Computed values

Crystal & Space group & Case & Theory & Remark & Result \\
\hline
C & Fd-3m & Mg on C's site next to interstitial H, net spin 2 μB at charge +1 and 1 μB at charge 0 & r2SCAN & such values missed their lab check & relaxation energy in charge state +1, from the equilibrium geometry of charge state 0 0.15 eV; Huang–Rhys factor on the q = +1 potential energy surface, starting from the q = 0 structure 2.5; effective vibrational energy ħΩ of the charge +1 state along the +1/0 configuration coordinate 62 meV; effective vibrational energy ħΩ of the charge 0 state along the +1/0 configuration coordinate 63 meV; emission FWHM at 0 K for hole capture in charge state 0 0.21 eV \\
wurtzite GaN & - & fluorine–beryllium complex (F$_{N}$–Be$_{Ga}$), total magnetic moment 1 μB for q = 0 and 0 μB for q = -1 & HSE06 & one charge is never the lowest (negative U); such values missed their lab check & relaxation energy in charge state 0, from the equilibrium geometry of charge state -1 1.13 eV; Huang–Rhys factor on the q = 0 potential energy surface, starting from the q = -1 structure 44; effective vibrational energy ħΩ of the charge 0 state along the 0/-1 configuration coordinate 23 meV; relaxation energy in charge state -1, from the equilibrium geometry of charge state 0 0.98 eV; Huang–Rhys factor on the q = -1 potential energy surface, starting from the q = 0 structure 31; effective vibrational energy ħΩ of the charge -1 state along the 0/-1 configuration coordinate 28 meV \\
rock-salt MgO & - & silver on the magnesium site, total magnetic moment 1 μB for q = +2 and 2 μB for q = +1 & DD-r2SCAN & such values missed their lab check & relaxation energy in charge state +2, from the equilibrium geometry of charge state +1 1.20 eV; Huang–Rhys factor on the q = +2 potential energy surface, starting from the q = +1 structure 17; effective vibrational energy ħΩ of the charge +2 state along the +2/+1 configuration coordinate 65 meV; relaxation energy in charge state +1, from the equilibrium geometry of charge state +2 1.41 eV; Huang–Rhys factor on the q = +1 potential energy surface, starting from the q = +2 structure 20; effective vibrational energy ħΩ of the charge +1 state along the +2/+1 configuration coordinate 65 meV \\
4H-SiC & P6$_{3}$mc & titanium–magnesium complex (Ti$_{Si}$–Mg$_{Si}$), on two quasi-cubic Si lattice sites, total spin moment 2 μB in the 0 charge state and 1 μB in the -1 charge state & HISS & the spin is unsure; such values missed their lab check & relaxation energy in charge state 0, from the equilibrium geometry of charge state -1 0.41 eV; Huang–Rhys factor on the q = 0 potential energy surface, starting from the q = -1 structure 5.8; effective vibrational energy ħΩ of the charge 0 state along the 0/-1 configuration coordinate 64 meV; relaxation energy in charge state -1, from the equilibrium geometry of charge state 0 0.46 eV; Huang–Rhys factor on the q = -1 potential energy surface, starting from the q = 0 structure 6.1; effective vibrational energy ħΩ of the charge -1 state along the 0/-1 configuration coordinate 69 meV \\
HfZrO4 & Pc & vacancy of O next to a vacancy of Zr, on the O site with 1 Hf + 2 Zr neighbours at a mean 2.11 Å, net spin 0 μB at charge 0 and 1 μB at charge -1 & HSE06 & one charge is never the lowest (negative U); from an extrapolated curve; such values missed their lab check & relaxation energy in charge state 0, from the equilibrium geometry of charge state -1 3.30 eV; Huang–Rhys factor on the q = 0 potential energy surface, starting from the q = -1 structure 44 \\
theta-Al$_{2}$O$_{3}$ & - & magnesium on the aluminum site, 6-coordinate Al site, mean Al–O bond length 1.93 Å, spin-only moments 1 μB (charge 0) and 0 μB (charge -1) & HSE06 & from an extrapolated curve; such values missed their lab check & relaxation energy in charge state 0, from the equilibrium geometry of charge state -1 0.95 eV; Huang–Rhys factor on the q = 0 potential energy surface, starting from the q = -1 structure 15 \\
alpha-quartz GeO2 & P3121 & P on Ge's site, net spin 1 μB at charge 0 and 0 μB at charge -1 & HSE06 & one charge is never the lowest (negative U); such values missed their lab check & relaxation energy in charge state 0, from the equilibrium geometry of charge state -1 1.26 eV; Huang–Rhys factor on the q = 0 potential energy surface, starting from the q = -1 structure 44; effective vibrational energy ħΩ of the charge 0 state along the 0/-1 configuration coordinate 24 meV; relaxation energy in charge state -1, from the equilibrium geometry of charge state 0 1.25 eV; Huang–Rhys factor on the q = -1 potential energy surface, starting from the q = 0 structure 42; effective vibrational energy ħΩ of the charge -1 state along the 0/-1 configuration coordinate 25 meV \\
bixbyite In$_{2}$O$_{3}$ & - & cobalt on the indium site, 6-coordinate In site, mean In–O bond length 2.18 Å, spin-only moments 4 μB (charge 0) and 3 μB (charge -1) & r2SCAN & the spin is unsure; a lower electronic state was found; one charge would lose its carrier to a band; such values missed their lab check & relaxation energy in charge state 0, from the equilibrium geometry of charge state -1 0.68 eV; Huang–Rhys factor on the q = 0 potential energy surface, starting from the q = -1 structure 12; effective vibrational energy ħΩ of the charge 0 state along the 0/-1 configuration coordinate 50 meV; effective vibrational energy ħΩ of the charge -1 state along the 0/-1 configuration coordinate 47 meV \\
β-Ga$_{2}$O$_{3}$ & - & vacancy–fluorine complex (V$_{Ga}$–F$_{O}$), 4 O around the Ga site (mean 1.84 Å) and 3 Ga around the O site (mean 1.91 Å), M = 1 μ_B for charge -1, 0 μ_B for charge -2, charge -2 in its metastable form & r2SCAN & such values missed their lab check & relaxation energy in charge state -1, from the equilibrium geometry of charge state -2 0.87 eV; Huang–Rhys factor on the q = -1 potential energy surface, starting from the q = -2 structure 21; effective vibrational energy ħΩ of the charge -1 state along the -1/-2 configuration coordinate 34 meV; relaxation energy in charge state -2, from the equilibrium geometry of charge state -1 1.15 eV; Huang–Rhys factor on the q = -2 potential energy surface, starting from the q = -1 structure 26; effective vibrational energy ħΩ of the charge -2 state along the -1/-2 configuration coordinate 38 meV \\
2H-WS2 & P63/mmc & Ti on W's site, net spin 0 μB at charge 0 and 1 μB at charge -1 & r2SCAN & such values missed their lab check & relaxation energy in charge state 0, from the equilibrium geometry of charge state -1 0.01 eV; Huang–Rhys factor on the q = 0 potential energy surface, starting from the q = -1 structure 0.21; effective vibrational energy ħΩ of the charge 0 state along the 0/-1 configuration coordinate 25 meV; relaxation energy in charge state -1, from the equilibrium geometry of charge state 0 0.01 eV; Huang–Rhys factor on the q = -1 potential energy surface, starting from the q = 0 structure 0.21; effective vibrational energy ħΩ of the charge -1 state along the 0/-1 configuration coordinate 25 meV \\
m-ZrO$_{2}$ & - & selenium on the oxygen site, O site with Zr coordination number 3 and average bond distance 2.09 Å, supercell moment 0 μB for charge +4, 1 μB for charge +3, metastable atomic arrangement for charge +4 & r2SCAN & it has rearranged away from the named sites; one charge is never the lowest (negative U); such values missed their lab check & relaxation energy in charge state +4, from the equilibrium geometry of charge state +3 1.68 eV; Huang–Rhys factor on the q = +4 potential energy surface, starting from the q = +3 structure 33; effective vibrational energy ħΩ of the charge +4 state along the +4/+3 configuration coordinate 48 meV; relaxation energy in charge state +3, from the equilibrium geometry of charge state +4 1.56 eV; Huang–Rhys factor on the q = +3 potential energy surface, starting from the q = +4 structure 65; effective vibrational energy ħΩ of the charge +3 state along the +4/+3 configuration coordinate 21 meV \\
diamond cubic Si & - & nitrogen–gold complex (N$_{Si}$–Au$_{Si}$), total magnetic moment 2 μB for q = 0 and 1 μB for q = -1 & HSE06 & the spin is unsure; such values missed their lab check & relaxation energy in charge state 0, from the equilibrium geometry of charge state -1 0.17 eV; Huang–Rhys factor on the q = 0 potential energy surface, starting from the q = -1 structure 11; effective vibrational energy ħΩ of the charge 0 state along the 0/-1 configuration coordinate 15 meV; relaxation energy in charge state -1, from the equilibrium geometry of charge state 0 0.15 eV; Huang–Rhys factor on the q = -1 potential energy surface, starting from the q = 0 structure 10; effective vibrational energy ħΩ of the charge -1 state along the 0/-1 configuration coordinate 14 meV \\
ferroelectric orthorhombic HfO$_{2}$ & - & nitrogen on the oxygen site, O site with Hf coordination number 3 and average bond distance 2.10 Å, supercell moment 1 μB for charge 0, 0 μB for charge -1, metastable atomic arrangement for charge -1 & DD-r2SCAN & such values missed their lab check & relaxation energy in charge state 0, from the equilibrium geometry of charge state -1 1.26 eV; Huang–Rhys factor on the q = 0 potential energy surface, starting from the q = -1 structure 36; effective vibrational energy ħΩ of the charge 0 state along the 0/-1 configuration coordinate 29 meV; relaxation energy in charge state -1, from the equilibrium geometry of charge state 0 1.26 eV; Huang–Rhys factor on the q = -1 potential energy surface, starting from the q = 0 structure 35; effective vibrational energy ħΩ of the charge -1 state along the 0/-1 configuration coordinate 31 meV \\
cubic Y$_{2}$O$_{3}$ & Ia-3 & chlorine on the oxygen site, total magnetic moment 0 μB for q = +1 and 1 μB for q = 0 & r2SCAN & from an extrapolated curve; such values missed their lab check & relaxation energy in charge state 0, from the equilibrium geometry of charge state +1 1.06 eV; Huang–Rhys factor on the q = 0 potential energy surface, starting from the q = +1 structure 27 \\
rutile TiO$_{2}$ & P4$_{2}$/mnm & ruthenium on the titanium site, total magnetic moment 2 μB for q = +2 and 3 μB for q = +1 & DD-r2SCAN & depends on the cell's size; from an extrapolated curve; such values missed their lab check & relaxation energy in charge state +2, from the equilibrium geometry of charge state +1 0.69 eV; Huang–Rhys factor on the q = +2 potential energy surface, starting from the q = +1 structure 19 \\
zinc-blende GaP & F-43m & vacancy of Ga, net spin 2 μB at charge -1 and 1 μB at charge -2 & HSE06 & such values missed their lab check & relaxation energy in charge state -1, from the equilibrium geometry of charge state -2 0.19 eV; Huang–Rhys factor on the q = -1 potential energy surface, starting from the q = -2 structure 11; effective vibrational energy ħΩ of the charge -1 state along the -1/-2 configuration coordinate 15 meV; relaxation energy in charge state -2, from the equilibrium geometry of charge state -1 0.23 eV; Huang–Rhys factor on the q = -2 potential energy surface, starting from the q = -1 structure 13; effective vibrational energy ħΩ of the charge -2 state along the -1/-2 configuration coordinate 17 meV \\
A-type La$_{2}$O$_{3}$ & - & carbon on the lanthanum site, total magnetic moment 2 μB for q = -3 and 1 μB for q = -4 & r2SCAN & the same atoms are lower as another defect; such values missed their lab check & relaxation energy in charge state -3, from the equilibrium geometry of charge state -4 0.96 eV; Huang–Rhys factor on the q = -3 potential energy surface, starting from the q = -4 structure 34; effective vibrational energy ħΩ of the charge -3 state along the -3/-4 configuration coordinate 22 meV; relaxation energy in charge state -4, from the equilibrium geometry of charge state -3 0.93 eV; Huang–Rhys factor on the q = -4 potential energy surface, starting from the q = -3 structure 30; effective vibrational energy ħΩ of the charge -4 state along the -3/-4 configuration coordinate 25 meV \\
rhombohedral LaAlO$_{3}$ & - & aluminum-site vacancy, total magnetic moment 1 μB for q = -2 and 0 μB for q = -3 & DD-r2SCAN & one charge is never the lowest (negative U); such values missed their lab check & relaxation energy in charge state -2, from the equilibrium geometry of charge state -3 0.98 eV; Huang–Rhys factor on the q = -2 potential energy surface, starting from the q = -3 structure 30; effective vibrational energy ħΩ of the charge -2 state along the -2/-3 configuration coordinate 26 meV; relaxation energy in charge state -3, from the equilibrium geometry of charge state -2 1.54 eV; Huang–Rhys factor on the q = -3 potential energy surface, starting from the q = -2 structure 46; effective vibrational energy ħΩ of the charge -3 state along the -2/-3 configuration coordinate 29 meV \\
beta-Si$_{3}$N$_{4}$ & - & hafnium–germanium complex (Hf$_{Si}$–Ge$_{Si}$), total magnetic moment 0 μB for q = 0 and 1 μB for q = -1 & HSE06 & one charge is never the lowest (negative U); the pair isn't bound at some charges; such values missed their lab check & relaxation energy in charge state 0, from the equilibrium geometry of charge state -1 1.07 eV; Huang–Rhys factor on the q = 0 potential energy surface, starting from the q = -1 structure 25; effective vibrational energy ħΩ of the charge 0 state along the 0/-1 configuration coordinate 36 meV; relaxation energy in charge state -1, from the equilibrium geometry of charge state 0 0.86 eV; Huang–Rhys factor on the q = -1 potential energy surface, starting from the q = 0 structure 21; effective vibrational energy ħΩ of the charge -1 state along the 0/-1 configuration coordinate 34 meV \\
alpha-quartz SiO$_{2}$ & P3$_{2}$21 & vacancy–tin complex (V$_{Si}$–Sn$_{Si}$), spin magnetic moments of 1 and 0 μB in charge states -1 and -2, respectively, metastable in charge state -2 & r2SCAN & the same atoms are lower as another defect; it has rearranged away from the named sites; such values missed their lab check & relaxation energy in charge state -1, from the equilibrium geometry of charge state -2 1.20 eV; relaxation energy in charge state -2, from the equilibrium geometry of charge state -1 1.86 eV \\
fluorite CaF$_{2}$ & - & yttrium on the calcium site, spin magnetic moments of 1 and 0 μB in charge states 0 and -1, respectively, metastable in charge state -1 & DD-r2SCAN & one charge is never the lowest (negative U); from an extrapolated curve; such values missed their lab check & relaxation energy in charge state -1, from the equilibrium geometry of charge state 0 1.44 eV; Huang–Rhys factor on the q = -1 potential energy surface, starting from the q = 0 structure 33 \\
wurtzite AlN & - & aluminum on the nitrogen site, total magnetic moment 2 μB for q = +2 and 3 μB for q = +1 & HISS & such values missed their lab check & relaxation energy in charge state +2, from the equilibrium geometry of charge state +1 1.16 eV; Huang–Rhys factor on the q = +2 potential energy surface, starting from the q = +1 structure 30; effective vibrational energy ħΩ of the charge +2 state along the +2/+1 configuration coordinate 34 meV; relaxation energy in charge state +1, from the equilibrium geometry of charge state +2 1.53 eV; Huang–Rhys factor on the q = +1 potential energy surface, starting from the q = +2 structure 44; effective vibrational energy ħΩ of the charge +1 state along the +2/+1 configuration coordinate 31 meV \\
ZB InP & - & platinum on the indium site, total magnetic moment 2 μB for q = +1 and 3 μB for q = 0 & HSE06 & the spin is unsure; such values missed their lab check & relaxation energy in charge state +1, from the equilibrium geometry of charge state 0 0.13 eV; Huang–Rhys factor on the q = +1 potential energy surface, starting from the q = 0 structure 8.6; effective vibrational energy ħΩ of the charge +1 state along the +1/0 configuration coordinate 13 meV; relaxation energy in charge state 0, from the equilibrium geometry of charge state +1 0.15 eV; Huang–Rhys factor on the q = 0 potential energy surface, starting from the q = +1 structure 9.4; effective vibrational energy ħΩ of the charge 0 state along the +1/0 configuration coordinate 14 meV \\
zircon-type HfSiO$_{4}$ & - & manganese on the hafnium site, total magnetic moment 3 μB for q = 0 and 4 μB for q = -1 & HISS & such values missed their lab check & relaxation energy in charge state 0, from the equilibrium geometry of charge state -1 1.29 eV; Huang–Rhys factor on the q = 0 potential energy surface, starting from the q = -1 structure 25; effective vibrational energy ħΩ of the charge 0 state along the 0/-1 configuration coordinate 44 meV; relaxation energy in charge state -1, from the equilibrium geometry of charge state 0 1.52 eV; Huang–Rhys factor on the q = -1 potential energy surface, starting from the q = 0 structure 41; effective vibrational energy ħΩ of the charge -1 state along the 0/-1 configuration coordinate 32 meV \\
cassiterite (SnO$_{2}$) & - & osmium on the tin site, spin magnetic moments of 0 and 1 μB in charge states +2 and +1, respectively, metastable in charge state +1 & HISS & a lower electronic state was found; such values missed their lab check & relaxation energy in charge state +2, from the equilibrium geometry of charge state +1 0.94 eV; Huang–Rhys factor on the q = +2 potential energy surface, starting from the q = +1 structure 20; effective vibrational energy ħΩ of the charge +2 state along the +2/+1 configuration coordinate 40 meV; relaxation energy in charge state +1, from the equilibrium geometry of charge state +2 0.96 eV; Huang–Rhys factor on the q = +1 potential energy surface, starting from the q = +2 structure 20; effective vibrational energy ħΩ of the charge +1 state along the +2/+1 configuration coordinate 40 meV \\
c-BAs & - & arsenic on the boron site, total magnetic moment 1 μB for q = +1 and 0 μB for q = 0 & r2SCAN & such values missed their lab check & relaxation energy in charge state +1, from the equilibrium geometry of charge state 0 0.05 eV; Huang–Rhys factor on the q = +1 potential energy surface, starting from the q = 0 structure 1.6; effective vibrational energy ħΩ of the charge +1 state along the +1/0 configuration coordinate 32 meV; relaxation energy in charge state 0, from the equilibrium geometry of charge state +1 0.05 eV; Huang–Rhys factor on the q = 0 potential energy surface, starting from the q = +1 structure 1.5; effective vibrational energy ħΩ of the charge 0 state along the +1/0 configuration coordinate 31 meV \\
zinc-blende Ge$_{0.5}$Si$_{0.5}$ & - & silver on the germanium site & HSE06 & unreliable, as a larger cell changes the relaxation energy greatly & reorganization energy for electron capture by the q = 0 defect 0.19 eV \\
wurtzite ZnO & P63mc & Si on Zn's site next to interstitial H, net spin 1 μB at charge +2 and 0 μB at charge +1 & DD-r2SCAN & one charge is never the lowest (negative U); the pair isn't bound at some charges; such values missed their lab check & relaxation energy in charge state +2, from the equilibrium geometry of charge state +1 1.53 eV; Huang–Rhys factor on the q = +2 potential energy surface, starting from the q = +1 structure 36; effective vibrational energy ħΩ of the charge +2 state along the +2/+1 configuration coordinate 41 meV; relaxation energy in charge state +1, from the equilibrium geometry of charge state +2 1.35 eV; Huang–Rhys factor on the q = +1 potential energy surface, starting from the q = +2 structure 24; effective vibrational energy ħΩ of the charge +1 state along the +2/+1 configuration coordinate 55 meV \\
Si2N2O & Cmc21 & O on N's site, net spin 1 μB at charge 0 and 0 μB at charge -1, in a metastable form at charge -1 & DD-r2SCAN & one charge is never the lowest (negative U); such values missed their lab check & relaxation energy in charge state 0, from the equilibrium geometry of charge state -1 1.52 eV; Huang–Rhys factor on the q = 0 potential energy surface, starting from the q = -1 structure 27; effective vibrational energy ħΩ of the charge 0 state along the 0/-1 configuration coordinate 51 meV; relaxation energy in charge state -1, from the equilibrium geometry of charge state 0 1.55 eV; Huang–Rhys factor on the q = -1 potential energy surface, starting from the q = 0 structure 26; effective vibrational energy ħΩ of the charge -1 state along the 0/-1 configuration coordinate 53 meV \\
zinc-blende AlAs & F-43m & interstitial H, net spin 0 μB at charge +1 and 1 μB at charge 0 & HSE06 & one charge is never the lowest (negative U); from an extrapolated curve; such values missed their lab check & relaxation energy in charge state 0, from the equilibrium geometry of charge state +1 0.89 eV \\
h-BN & - & carbon on the nitrogen site, total magnetic moment 0 μB for q = +1 and 1 μB for q = 0 & HISS & such values missed their lab check & relaxation energy in charge state +1, from the equilibrium geometry of charge state 0 0.30 eV; Huang–Rhys factor on the q = +1 potential energy surface, starting from the q = 0 structure 3.6; effective vibrational energy ħΩ of the charge +1 state along the +1/0 configuration coordinate 60 meV; relaxation energy in charge state 0, from the equilibrium geometry of charge state +1 0.32 eV; Huang–Rhys factor on the q = 0 potential energy surface, starting from the q = +1 structure 3.8; effective vibrational energy ħΩ of the charge 0 state along the +1/0 configuration coordinate 64 meV \\
zinc-blende GaAs & F-43m & Sn on As's site, net spin 1 μB at charge 0 and 0 μB at charge -1 & HSE06 & from an extrapolated curve; such values missed their lab check & relaxation energy in charge state 0, from the equilibrium geometry of charge state -1 0.11 eV; Huang–Rhys factor on the q = 0 potential energy surface, starting from the q = -1 structure 6.5 \\